We ran r2SCAN+rVV10 on stannite CuZn$_{2}$GaSe$_{4}$ [I$\bar{4}$2m, tetragonal] and found that its V/N is 22.0 Å³ per atom. When Ti$_{2}$CdC MAX phase is calculated with GGA-PBEsol, the V/N is 14.5 Å³ per atom. When rhombohedral La$_{3}$Ir$_{2}$ [R$\bar{3}$, rhombohedral] is calculated with r2SCAN meta-GGA, the V/N is 26.7 Å³ per atom. We ran r2SCAN+rVV10, against HSE06's band edges on In on Pb's site in PbS [Pnma] and found that its donor ionisation energy (E$_{C}$ − E$_{D}$) is 0.56 eV, its acceptor transition level relative to the valence band maximum is 1.13 eV and its deepest defect transition level, from the nearer of the VBM and CBM is 0.56 eV. We ran r2SCAN meta-GGA on YZr [Pbcm] and found that its shear modulus of elasticity is 28 GPa and its E is 72 GPa. When trigonal LaCu$_{3}$Se$_{3}$ [P$\bar{3}$1m, trigonal] is calculated with r2SCAN meta-GGA, the bulk modulus K is 67 GPa. We ran r2SCAN meta-GGA on monoclinic Ag$_{2}$HgGeS$_{4}$ [Pc, monoclinic] and found that its V/N is 23.2 Å³ per atom. We ran DD-r2SCANH with spin-orbit coupling on tetragonal AgCd$_{2}$AlSe$_{4}$ [I$\bar{4}$2m, tetragonal] and found that its minimum direct energy gap less the fundamental gap with the dielectric-dependent hybrid DD-r²SCANH is 0.00 eV.